We ran LDA on polar orthorhombic (Pca21) ZrO2 with Mg on 3.12% of the cation sites and compensating vacancies on 1.56% of the O sites ((111) film at -2% biaxial strain, one quasi-random Zr31MgO63 cell, uniform polarization reversal with oxygen crossing the cation planes, through Pbcm) (remark: not checked against measurements) and found that its switching barrier is 113.6 meV per formula unit, its energy of the reversed state relative to the start, with the dopants left in place is -0.2 meV per formula unit and its spontaneous polarization (half the charge switched along c) is 64.7 μC/cm².
When polar orthorhombic (Pca21) HfO₂ with Zr on 50% of the cation sites (fully relaxed, one Hf₁₆Zr₁₆O₆₄ SQS, uniform switching through the tetragonal P4_2/nmc structure) is calculated with PBEsol (remark: not checked against measurements), the switching barrier is 59.2 meV per formula unit, the energy of the reversed state relative to the start, with the dopants left in place is 0.0 meV per formula unit and the spontaneous polarization (half the charge switched along c) is 54.5 μC/cm².
We ran LDA on polar orthorhombic (Pca21) ZrO2 with Lu on 12.5% of the cation sites and Nb on 12.5% of the cation sites (stress-free, one quasi-random Zr24Lu4Nb4O64 cell, lowest unconstrained path found for polarization reversal in 32 formula units) (remark: not checked against measurements) and found that its switching barrier is 26.3 meV per formula unit.
When wurtzite AlN with 45.8% Sc on the cation sublattice (zero stress, one Al₂₆Sc₂₂N₄₈ SQS supercell, coherent switching path through the planar layered-hexagonal structure) is calculated with r²SCAN (remark: not checked against measurements), the switching barrier is 36.5 meV per formula unit and the energy of the reversed state relative to the start, with the dopants left in place is -2.2 meV per formula unit.
We ran LDA on wurtzite AlN with 12.5% Sc on the cation sublattice (zero stress, one Al₄₂Sc₆N₄₈ SQS supercell, coherent switching path through the planar layered-hexagonal structure) (remark: not checked against measurements) and found that its switching barrier is 128.5 meV per formula unit and its energy of the reversed state relative to the start, with the dopants left in place is 1.1 meV per formula unit.
When wurtzite Al0.67Sc0.33N with Ga on 8.33% of the cation sites ((0001) film at -3% biaxial strain, one quasi-random Al28Sc16Ga4N48 cell, uniform polarization reversal through the layered hexagonal structure) is calculated with r²SCAN (remark: not checked against measurements), the switching barrier is 486.0 meV per formula unit and the energy of the reversed state relative to the start, with the dopants left in place is 1.4 meV per formula unit.
We ran r²SCAN on polar orthorhombic (Pca21) ZrO2 with Al on 6.25% of the cation sites and compensating vacancies on 1.56% of the O sites ((001) film at 0% biaxial strain, one quasi-random Zr30Al2O63 cell, lowest unconstrained path found for polarization reversal in 32 formula units) (remark: not checked against measurements) and found that its switching barrier is 19.0 meV per formula unit.
When polar orthorhombic (Pca21) HfO2 with Gd on 3.12% of the cation sites and Ta on 3.12% of the cation sites (stress-free, one quasi-random Hf30GdTaO64 cell, uniform polarization reversal with oxygen crossing the cation planes, through Pbcm) is calculated with r2SCAN+rVV10 (remark: not checked against measurements), the switching barrier is 163.0 meV per formula unit, the energy of the reversed state relative to the start, with the dopants left in place is 0.3 meV per formula unit and the spontaneous polarization (half the charge switched along c) is 67.9 μC/cm².
When wurtzite GaN with 45.8% Sc on the cation sublattice (zero stress, single Ga₂₆Sc₂₂N₄₈ SQS, lowest-energy unconstrained switching path found, 48 f.u. reversed) is calculated with r²SCAN (remark: not checked against measurements), the switching barrier is 67.4 meV per formula unit.
We ran r²SCAN on wurtzite AlN co-doped with Ca (8.33% of cation sites) and Ta (4.17% of cation sites) (zero stress, one Al₄₂Ca₄Ta₂N₄₈ SQS supercell, coherent switching path through the planar layered-hexagonal structure) (remark: not checked against measurements) and found that its switching barrier is 197.8 meV per formula unit, its energy of the reversed state relative to the start, with the dopants left in place is 3.6 meV per formula unit and its spontaneous polarization (half the charge switched along c) is 125.6 μC/cm².
We ran r2SCAN+rVV10 on HfO₂:Ni (Pca2₁, 6.25% cation-site substitution, 3.12% of O sites vacant for charge balance) (zero stress, single Hf₃₀Ni₂O₆₂ SQS, lowest-energy unconstrained switching path found, 32 f.u. reversed) (remark: not checked against measurements; an electronic state is unsure) and found that its switching barrier is 43.5 meV per formula unit.
When Hf₀.₅Zr₀.₅O₂:Al (Pca2₁, 6.25% cation-site substitution, 1.56% of O sites vacant for charge balance) ((111)-oriented film at +1% epitaxial strain, biaxial, one Hf₁₅Zr₁₅Al₂O₆₃ special quasirandom structure, uniform switching through the Pbcm phase, oxygen ions passing through the cation planes) is calculated with r2SCAN+rVV10 (remark: not checked against measurements), the switching barrier is 153.9 meV per formula unit, the energy of the reversed state relative to the start, with the dopants left in place is 14.4 meV per formula unit, the spontaneous polarization (half the charge switched along c) is 74.5 μC/cm² and the spontaneous polarization (normal to the film) is 42.9 μC/cm².